DFT results

## ZrAuAl₂ intermetallic in Cmcm
DFT (r2SCAN) results
shear modulus: 55.2 GPa
Young's modulus: 145 GPa
Poisson ratio: 0.31
density: 8.00 g/cm³
hydrostatic bulk modulus: 130 GPa
universal anisotropy index: 1.0

## rubidium magnesium bromide (Rb₂MgBr₄) in I4/mmm
r2SCAN+rVV10 results
shear modulus: 9.0 GPa
Young's modulus: 23.6 GPa
Poisson ratio: 0.31
density: 3.66 g/cm³
hydrostatic bulk modulus: 21.3 GPa
universal anisotropy index: 1.7